Simulation summary

| compound | symmetry | case | experiment | functional | calculated band gap [eV] |
|---|---|---|---|---|---|
| AgCuAu2Sn2(110) | Cmme | 10.6 Å film | - | HISS | 0.0 |
| Ba3Cu6SiGe2 | C2/m | - | - | HSE06 hybrid DFT | 0.0 |
| VTa2NbC4(11-20) | R3m | 6.2 Å film | - | HSE06 hybrid DFT | 0.0 |
| 16H polytype of CdI2 | P63mc | 2D sheet, 2 layers | bulk CdI2 (phase not stated): band gap = 3.48 eV | rev-vdW-DF2 | 2.3 |